First-principles data

Q: What does DFT-r2SCAN give for Pd solute in dititanium nitride (space group P42/mnm, No. 136) (chemical potentials bounded by the elemental phases or spontaneous vacancy formation, competing compounds not considered) (remark: not checked against measurements)?
A: The equilibrium activation energy for diffusion by the interstitial mechanism, relative to its most stable site (Ti-rich limit) is 1.45 eV and the equilibrium activation energy for diffusion by the interstitial mechanism, relative to its most stable site (N-rich limit) is 3.65 eV.

Task: estimate the DFT-r2SCAN result for Sb solute in Ta4N5 (space group I4/m, No. 87) (chemical potentials bounded by the elemental phases or spontaneous vacancy formation, competing compounds not considered) (remark: not checked against measurements; a lower, disordered structure isn't counted; a lower resting form isn't counted; this route is in doubt).
Answer: equilibrium activation energy for diffusion by the interstitial mechanism, relative to its most stable site (Ta-rich limit) 5.59 eV and equilibrium activation energy for diffusion by the interstitial mechanism, relative to its most stable site (N-rich limit) 6.60 eV

Q: What does PBEsol on r2SCAN geometries give for Zn solute in titanium diboride (space group P6/mmm, No. 191) (chemical potentials bounded by the elemental phases or spontaneous vacancy formation, competing compounds not considered) (remark: not checked against measurements; may not be converged with the cell's size; this route is in doubt)?
A: The equilibrium activation energy for diffusion by the interstitial mechanism, relative to its most stable site (Ti-rich limit) is 8.25 eV and the equilibrium activation energy for diffusion by the interstitial mechanism, relative to its most stable site (B-rich limit) is 8.95 eV.

Task: estimate the optB86b-vdW on r2SCAN geometries result for Sn solute in titanium disilicide (space group Cmcm, No. 63) (chemical potentials bounded by the elemental phases or spontaneous vacancy formation, competing compounds not considered) (remark: not checked against measurements).
Answer: equilibrium activation energy for diffusion by the interstitial mechanism, relative to its most stable site (Ti-rich limit) 7.42 eV and equilibrium activation energy for diffusion by the interstitial mechanism, relative to its most stable site (Si-rich limit) 6.58 eV

Task: estimate the DFT-r2SCAN result for Cr solute in titanium monosilicide (space group Pnma, No. 62) (chemical potentials bounded by the elemental phases or spontaneous vacancy formation, competing compounds not considered) (remark: not checked against measurements).
Answer: equilibrium activation energy for diffusion by the interstitial mechanism, relative to its most stable site (Ti-rich limit) 4.03 eV and equilibrium activation energy for diffusion by the interstitial mechanism, relative to its most stable site (Si-rich limit) 4.88 eV

Task: estimate the RPBE on r2SCAN geometries result for dissolved Re in NiSi2 (space group Fm-3m) (rich limits set by the pure elements or spontaneous vacancies, ignoring other compounds) (remark: not checked against measurements).
Answer: equilibrium activation energy for diffusion by the interstitial mechanism, relative to its most stable site (Ni-rich limit) 4.55 eV and equilibrium activation energy for diffusion by the interstitial mechanism, relative to its most stable site (Si-rich limit) 5.49 eV

Task: estimate the optB86b-vdW on r2SCAN geometries result for Cd solute in molybdenum disilicide (space group I4/mmm, No. 139) (chemical potentials bounded by the elemental phases or spontaneous vacancy formation, competing compounds not considered) (remark: not checked against measurements; may not be converged with the cell's size; a lower, disordered structure isn't counted; this route is in doubt).
Answer: equilibrium activation energy for diffusion by the interstitial mechanism, relative to its most stable site (Mo-rich limit) 6.18 eV and equilibrium activation energy for diffusion by the interstitial mechanism, relative to its most stable site (Si-rich limit) 5.49 eV

Task: estimate the DFT-r2SCAN result for Fe solute in zirconium diboride (space group P6/mmm, No. 191) (chemical potentials bounded by the elemental phases or spontaneous vacancy formation, competing compounds not considered) (remark: not checked against measurements; may not be converged with the cell's size; this route is in doubt).
Answer: equilibrium activation energy for diffusion by the interstitial mechanism, relative to its most stable site (Zr-rich limit) 6.17 eV and equilibrium activation energy for diffusion by the interstitial mechanism, relative to its most stable site (B-rich limit) 8.08 eV

Q: What does optB86b-vdW on r2SCAN geometries give for V solute in ruthenium monosilicide (space group Pm-3m, No. 221) (chemical potentials bounded by the elemental phases or spontaneous vacancy formation, competing compounds not considered) (remark: not checked against measurements; the lone guest isn't fully relaxed; this route is in doubt)?
A: The equilibrium activation energy for diffusion by the interstitial mechanism, relative to its most stable site (Ru-rich limit) is 6.65 eV and the equilibrium activation energy for diffusion by the interstitial mechanism, relative to its most stable site (Si-rich limit) is 6.82 eV.

Task: estimate the RPBE on r2SCAN geometries result for Cr solute in tantalum mononitride (space group P-62m, No. 189) (chemical potentials bounded by the elemental phases or spontaneous vacancy formation, competing compounds not considered) (remark: not checked against measurements; may not be converged with the cell's size; this route is in doubt).
Answer: equilibrium activation energy for diffusion by the interstitial mechanism, relative to its most stable site (Ta-rich limit) 6.99 eV and equilibrium activation energy for diffusion by the interstitial mechanism, relative to its most stable site (N-rich limit) 8.95 eV

Task: estimate the DFT-r2SCAN result for Mo solute in dinickel silicide (space group Pnma, No. 62) (chemical potentials bounded by the elemental phases or spontaneous vacancy formation, competing compounds not considered) (remark: not checked against measurements; this route is in doubt).
Answer: equilibrium activation energy for diffusion by the interstitial mechanism, relative to its most stable site (Ni-rich limit) 4.92 eV and equilibrium activation energy for diffusion by the interstitial mechanism, relative to its most stable site (Si-rich limit) 5.71 eV

Task: estimate the optB86b-vdW on r2SCAN geometries result for dissolved Na in TiC (space group Fm-3m) (rich limits set by the pure elements or spontaneous vacancies, ignoring other compounds) (remark: not checked against measurements).
Answer: equilibrium activation energy for diffusion by the interstitial mechanism, relative to its most stable site (Ti-rich limit) 3.77 eV and equilibrium activation energy for diffusion by the interstitial mechanism, relative to its most stable site (C-rich limit) 4.63 eV

Q: What does optB86b-vdW on r2SCAN geometries give for Fe solute in tungsten (space group Pm-3n, No. 223) (remark: the same calculation in r2SCAN missed its lab check)?
A: The Q_int (equilibrium, from the most stable site) is 4.81 eV.

Task: estimate the PBEsol on r2SCAN geometries result for Pt solute in trimolybdenum silicide (space group Pm-3n, No. 223) (chemical potentials bounded by the elemental phases or spontaneous vacancy formation, competing compounds not considered) (remark: not checked against measurements; a lower, disordered structure isn't counted; this route is in doubt).
Answer: equilibrium activation energy for diffusion by the interstitial mechanism, relative to its most stable site (Mo-rich limit) 7.72 eV and equilibrium activation energy for diffusion by the interstitial mechanism, relative to its most stable site (Si-rich limit) 6.42 eV

Task: estimate the PBEsol on r2SCAN geometries result for Cr solute in dimolybdenum carbide (space group Pbcn, No. 60) (chemical potentials bounded by the elemental phases or spontaneous vacancy formation, competing compounds not considered) (remark: not checked against measurements).
Answer: equilibrium activation energy for diffusion by the interstitial mechanism, relative to its most stable site (Mo-rich limit) 4.77 eV and equilibrium activation energy for diffusion by the interstitial mechanism, relative to its most stable site (C-rich limit) 5.08 eV

Q: What does RPBE on r2SCAN geometries give for Ge solute in rhodium silicide (space group Pnma, No. 62) (chemical potentials bounded by the elemental phases or spontaneous vacancy formation, competing compounds not considered) (remark: not checked against measurements)?
A: The equilibrium activation energy for diffusion by the interstitial mechanism, relative to its most stable site (Rh-rich limit) is 4.67 eV and the equilibrium activation energy for diffusion by the interstitial mechanism, relative to its most stable site (Si-rich limit) is 3.09 eV.

Q: What does PBEsol on r2SCAN geometries give for Ag solute in zirconium monocarbide (space group Fm-3m, No. 225) (chemical potentials bounded by the elemental phases or spontaneous vacancy formation, competing compounds not considered) (remark: not checked against measurements)?
A: The equilibrium activation energy for diffusion by the interstitial mechanism, relative to its most stable site (Zr-rich limit) is 6.44 eV and the equilibrium activation energy for diffusion by the interstitial mechanism, relative to its most stable site (C-rich limit) is 5.47 eV.

Task: estimate the DFT-r2SCAN result for dissolved Fe in IrO2 (space group P42/mnm) (rich limits set by the pure elements or spontaneous vacancies, ignoring other compounds) (remark: not checked against measurements).
Answer: equilibrium activation energy for diffusion by the interstitial mechanism, relative to its most stable site (Ir-rich limit) 3.55 eV and equilibrium activation energy for diffusion by the interstitial mechanism, relative to its most stable site (O-rich limit) 6.41 eV